Calculated properties

HSE06 at r²SCAN's lattice predicts that Ca_Al–B_Al in wurtzite AlN (charge -1, Cs symmetry) has a defect bond length d_B-N (shortest) of 1.449 Å.